Simulation summary

thermal atomic layer deposition of Mo on Mo(110) from Mo(CO)₆ and N₂O, with Mo(CO)₆ dosed first, doses: 10 Pa for 2 s then 100 Pa for 10 s, with 5 s purges | a mean-field microkinetic model on RPBE//rev-vdW-DF2 (worse than guessing on published processes) (remark: this model missed its lab check; the model has no sink for the precursor's carbon, so any that stays limits growth; saturation is unsure, as dense layers rebuild the surface; unlimited, CVD-like growth from an endless supply of gas, with solid Mo2C favoured) | net Mo growth per cycle at 200 °C 110000 atoms/nm² | net Mo growth per cycle at 300 °C 140000 atoms/nm² | net Mo growth per cycle at 400 °C 88000 atoms/nm²
three-step thermal ALD of MoSi₂ with MoI₄, SiCl₄ and H₂ pulses, in that order, on Si-terminated tetragonal MoSi₂(112), doses: 10 Pa for 2 s then 100 Pa for 10 s then 100 Pa for 10 s, with 5 s purges | a mean-field microkinetic model on rev-vdW-DF2 (worse than guessing on published processes) (remark: this model missed its lab check; growth from the precursor alone may be false; unlimited, CVD-like growth from an endless supply of gas, off the film's composition, with solid MoI2 favoured) | net Mo growth per cycle at 300 °C 0.28 atoms/nm² | net Si growth per cycle at 300 °C 0.00 atoms/nm² | net Mo growth per cycle at 400 °C 12 atoms/nm² | net Si growth per cycle at 400 °C 0.023 atoms/nm²
thermal ALD of Mo3Si on Si-terminated Mo3Si(110) from Mo((CH3)3CN)2(N(CH3)2)2, then Si2Cl6, then H2, doses: 10 Pa for 2 s then 100 Pa for 10 s then 100 Pa for 10 s, with 5 s purges | a mean-field microkinetic model on RPBE//rev-vdW-DF2 (worse than guessing on published processes) (remark: this model missed its lab check; growth from the precursor alone may be false; the model has no sink for the precursor's carbon, so any that stays limits growth; saturation is unsure, as dense layers rebuild the surface; no growth of Mo3Si; that may be false, as this functional puts deposition too far uphill) | net Mo growth per cycle at 400 °C 0.00 atoms/nm² | net Si growth per cycle at 400 °C 0.00 atoms/nm²